{"compound": "third transition state in the aqueous cleavage of the Si-Sb bond of SiH2(OH)-SbH2 (a cluster model of antimony-doped silicon) by acid hydrolysis with H3O⁺", "system": "3 further explicit waters, etchant at 1 mol/L, associative path; at this point: Si-Sb breaks and H transfer", "method": "ωB97M-V/SMD//B3LYP-D4", "WBI of the Si–Sb bond to the leaving group": 0.52, "intrinsic atomic orbital (IAO) charge on the Si center [e]": 1.17, "IAO partial charge of the leaving antimony atom [e]": 0.56}